tetragonal WS$_3$ (P4/nmm, No. 129)
functional: PBE+D3(BJ)
energy of formation: -0.13 eV/atom

monoclinic Ti$_2$PbBaO$_6$ (Cm, No. 8)
functional: SevenNet-l3i5 (machine-learned potential)
energy of formation: -2.70 eV/atom

monoclinic Fe$_7$V$_2$Sr$_4$O$_{17}$ (C2, No. 5)
functional: PBE+U
energy of formation: -2.23 eV/atom

monoclinic WCrN$_2$ (Cm, No. 8)
functional: DFT (PBEsol)
energy of formation: -0.16 eV/atom

MoP2 (C2/m)
functional: rVV10
remark: doubtful: it includes the strain energy of another functional's geometry
energy of formation: -0.37 eV/atom

hexagonal Ru$_2$Zr$_2$AsP (P$\bar{6}$, No. 174)
functional: r2SCAN+rVV10
remark: doubtful: it includes the strain energy of another functional's geometry
energy of formation: -1.07 eV/atom

rhombohedral Al$_2$GaIn$_2$Sb$_5$ (R3m, No. 160)
functional: PET-MAD-S 1.6 (machine-learned potential)
energy of formation: -0.23 eV/atom

tetragonal Zn$_4$Mn$_3$W (P4/mmm, No. 123)
functional: MACE-MPA-0 (machine-learned potential)
energy of formation: 0.16 eV/atom

orthorhombic Sn$_4$Cu$_4$NiAu$_3$ (Amm2, No. 38)
functional: DFT (r2SCAN)
remark: doubtful: it includes the strain energy of another functional's geometry
energy of formation: -0.06 eV/atom

Al5P2As2Sb (I-4m2)
functional: DFT (PBEsol)
energy of formation: -0.39 eV/atom

orthorhombic NbZrN$_2$ (Imma, No. 74)
functional: PET-MAD-S 1.6 (machine-learned potential)
energy of formation: -1.53 eV/atom

cubic ZrHfSrBaO$_6$ (F$\bar{4}$3m, No. 216)
functional: SevenNet-l3i5 (machine-learned potential)
energy of formation: -3.29 eV/atom